{"formula": "interfacial F in the Cu(111)/Ta-TaN(0001) coincidence interface (Ta-terminated TaN, WC structure type)", "case": "substitutional solute on the Cu sublattice at 0.3 Å from the interfacial plane, 0.66 nm² per solute, 4:3 supercell matching, rotation 30°, in-plane strain in TaN of -0.6% and -0.6%", "xc": "DFT-r2SCAN", "remark": "not checked against measurements; an idealized interface, with no sites tried inside the TaN; the two sides sheared, so it depends on the coverage", "segregation energy from a substitutional site in bulk Cu (negative if bound) [eV]": -0.57}
{"formula": "cassiterite (SnO2)", "case": "interstitial Au", "xc": "DD-RSH-CAM", "remark": "a lower state may be missing; a further charge may be stable; the carriers may be the host's own; a charge may not be stable; this method missed its lab check", "highest stable charge [e]": 4}
{"formula": "non-crystalline In-Zn oxide of metal composition In:Zn = 1:2", "case": "O atom (of those within 4 Å) whose 1s level changes most at an O vacancy holding one H (charge +1)", "xc": "r2SCAN ΔSCF", "remark": "not checked against measurements; a learned potential made the glass; without the cell's charged background, about 0.2 eV higher per unit of positive charge; some sites include a lasting rearrangement of the glass", "core-level O 1s binding-energy shift (relative to its element's mean in the defect-free film, mean over 6 sites) [eV]": 0.12, "core-level O 1s binding-energy shift (relative to its element's mean in the defect-free film, lowest of 6 sites) [eV]": -0.16, "core-level O 1s binding-energy shift (relative to its element's mean in the defect-free film, highest of 6 sites) [eV]": 0.40}
{"formula": "amorphous Al2O3 with 7.2 OH/nm²", "case": "Mo(C6H6)2 adsorbed on a full inhibitor layer of (dimethylamino)trimethylsilane (bound by SiMe3(NMe2) + H* → SiC3H9* + C2H7N; 2.7 per nm²), less one molecule per cell,, 1.11 nm² surface unit cell", "xc": "HSE06-D3(BJ)//r2SCAN+rVV10", "remark": "not checked against measurements; a structure isn't fully relaxed; one patch of a glass that a learned potential made; the slab has a lower form", "molecular adsorption energy (negative if bound) [eV]": -1.09}
{"formula": "Ruddlesden-Popper Ca2HfO4", "case": "(001) film at +2% biaxial strain, space group Pbca, the ideal Ruddlesden-Popper cell's axes a ≤ b, single domain at 0 K and fixed strain", "xc": "DFT (LDA)", "remark": "not checked against measurements", "mean static permittivity": 20.1, "static permittivity normal to the film": 13.2, "static permittivity along a": 23.5, "static permittivity along b": 23.5, "static permittivity along c": 13.2}
{"formula": "hydrogenated amorphous SiCN with 39 atomic percent hydrogen (simulated as Si36N22C28H54)", "case": "reaction Si-H + H2S → Si-SH + H2 of one molecule with one Si-H bond, for cleavage of one typical Si–H bond of length 1.5 Å, Si center bound to 1 H, 1 N and 2 C, departing H bound to 1 Si", "xc": "r2SCAN on r2SCAN+rVV10 geometries", "remark": "not checked against measurements; the glass is a bond-switching model", "energy of the molecule beside the bond before it reacts (relative to the free gas and the empty glass) [eV]": -0.18}
{"formula": "gas-phase reaction Hf(N(CH3)2)4 → HfH(N(CH3)2)3 + CH3NCH2", "xc": "optB88-vdW//PBE0-D3(BJ)", "remark": "the same calculation in ωB97M-V missed its lab check on main-group barriers; the saddle lies below the separated products", "activation enthalpy at 298 K (one step) [kJ/mol]": 161.2}
{"formula": "4H-SiC(0001) with each surface Si atom singly terminated by hydrogen", "case": "band of the Si-H stretch of SiH bonded to three C (5 modes per cell) at the reacting site before the step Si-H* + MoO2Cl2 → Si-MoO2Cl* + HCl, 1.0 nm² supercell", "xc": "r2SCAN+rVV10", "harmonic wavenumber (intensity-weighted mean) [cm-1]": 2189, "anharmonic wavenumber (Morse estimate) [cm-1]": 2113, "harmonic wavenumber with D in place of H [cm-1]": 1575}
{"formula": "dissociative attachment of a free electron to FeOF (gas phase, products FeF⁻ and O)", "xc": "r2SCAN-D4//ωB97X-D3(BJ)", "remark": "not checked against measurements; a ground state's spin is unsure", "thermochemical threshold energy at 0 K [eV]": 3.51}
{"formula": "gas-phase ion-pair formation e⁻ + LaCl2(OiPr) → LaCl2⁺ + OiPr⁻ + e⁻", "xc": "r2SCAN-D4//ωB97X-D3(BJ)", "remark": "not checked against measurements", "thermochemical threshold energy at 0 K [eV]": 9.08}
{"formula": "cuprite (Cu2O)", "case": "O-site N, ground-state structure at each charge state q", "xc": "DFT-r2SCAN", "remark": "not checked against measurements", "relaxation volume (charge -1, Fermi level at the valence band top) [Å³]": -1.8, "relaxation volume (charge -1, Fermi level at the conduction band bottom) [Å³]": -4.7, "slope of the formation energy with tensile biaxial strain in the (001) plane (charge -1, Fermi level at the valence band top) [meV/%]": 4, "slope of the formation energy with tensile strain under uniaxial stress along [110] (charge -1, Fermi level at the valence band top) [meV/%]": 1}
{"formula": "gas-phase reaction MoOCl4 + SiCl(OSiH3)3 → Mo(OSi(OSiH3)3)Cl5", "case": "second reactant: a molecular model of a chloride; surface modeled: silica", "xc": "ωB97M-V//ωB97X-D3(BJ)", "remark": "not checked against measurements", "activation enthalpy at 298 K (from separated reactants, singlet path) [kJ/mol]": 118.9}
{"formula": "wurtzite-type AlN with magnesium substituted on 16.7% and tantalum on 8.33% of the cation sites", "case": "(0001) thin film under +1% biaxial strain, one quasirandom Al36Mg8Ta4N48 supercell", "xc": "DFT (LDA)", "remark": "not checked against measurements", "longitudinal sound speed along c at open circuit [km/s]": 8.48}
{"formula": "In-Ga-Zn oxide (amorphous, 3:1:1 metal atomic ratio)", "case": "O atom (bonded to 2 In, 1 Ga and 1 Zn; 3.76 Å from the defect) at an O vacancy holding one H (charge +1; as H on metal; the missing O was bonded to 2 In, 1 Ga and 1 Zn; nearest metals Ga at 1.9 Å, In at 2.4 Å, In at 2.5 Å, Zn at 2.6 Å and In at 3.4 Å)", "xc": "LAK on r2SCAN geometries", "remark": "such values missed their lab check; a learned potential made the glass", "quadrupole coupling C_Q of ¹⁷O [MHz]": 2.26}
{"formula": "a single Co adatom on Ru(0001) with a quarter monolayer of C", "xc": "r2SCAN+rVV10", "remark": "the added element's arrangement is assumed", "distance to the nearest Ru atom (at the easiest hop's saddle) [Å]": 2.41, "height above the clean surface's outermost atom (at the easiest hop's saddle) [Å]": 0.97, "Bader charge (at the easiest hop's saddle) [e]": 0.41, "magnitude of its Hirshfeld spin moment (at the easiest hop's saddle) [μB]": 2.16}
{"formula": "RuAl", "sg": "Pm-3m", "case": "Al-site W, chemical potentials bounded by the elemental phases or spontaneous vacancy formation, competing compounds not considered", "xc": "PBEsol on r2SCAN geometries", "remark": "not checked against measurements", "solution energy (Ru-rich, W from bulk W) [eV]": -0.92, "solution energy (Al-rich, W from bulk W) [eV]": 0.33}